DFT results

## Cs₂SnICl₅ in I4mm
PET-OMat-S (machine-learned potential) results
formation energy: -1.60 eV per atom

## SrPbMgMoO₆ in I4̄
CHGNet 0.3.0 (machine-learned potential) results
shear modulus (Hill average): 35.38 GPa
Young's modulus (Hill average): 95.71 GPa
highest zone-centre vibration of the computed cell: 771.3 cm⁻¹
Poisson's ratio (Hill average): 0.353
longitudinal speed of sound in a polycrystal: 4.874 km/s
transverse speed of sound in a polycrystal: 2.326 km/s

## TaNbVN₃ in P3m1
r2SCAN results
remark: doubtful: it includes the strain energy of another functional's geometry
formation energy: -1.27 eV per atom

## NiAs-type TiAs
PET-OMat-S (machine-learned potential) results
volume: 17.8 Å³ per atom

## NbW2V3C3 in R3
vdW-DF-cx results
volume: 11.8 Å³ per atom

## CaMn2Sb2 in P-3m1
PBE results
theoretical gap between filled and empty levels: 0.000 eV

## LaRh₃B₂ in P6/mmm, V_Rh[0] defect, 36-atom cell, from the pure elements
r2SCAN results
formation energy: 2.85 eV

## IrSn2 in Fm-3m, (110) surface, 6.7 Å film
PBEsol results
mean distance to the nearest neighbour: 2.700 Å
distance between the film's outermost nuclei: 4.562 Å
shortest distance between two atoms: 2.649 Å

## ordered In₀.₅Al₀.₅N in I4̄2d, V_Al[0] defect, 32-atom cell, from the pure elements
MACE-MPA-0 (machine-learned potential) results
formation energy: 8.78 eV

## alpha-Pt₂Si, (100) surface plane, 9.9 Å film
PBEsol results
remark: doubtful: it includes the strain energy of another functional's geometry
surface energy: 1.85 J/m²

## ordered W₀.₁₂₅Mo₀.₈₇₅N in Pmm2, Sn_Mo defect (site 3 of 5), 1 in 14
PBEsol results
density of states within about 0.4 eV of the Fermi level: 0.400 states/eV per atom

## ordered Hf₀.₅Ti₀.₅C in P4/mmm
PBEsol results
remark: without LO-TO splitting
highest zone-center phonon frequency: 661 cm⁻¹